Simulation summary

Si-I, substitutional aluminum dopant next to a substitutional aluminum dopant, charge -1, spin 1/2, about D3d symmetry, nucleus: Si with 4 Si at 2.35 to 2.36 Å, 3.74 Å from the atom with the most spin, mean of 6 alike; PBEsol on HSE06 geometries; net spin on the atom (in its Voronoi cell) 0.027 electrons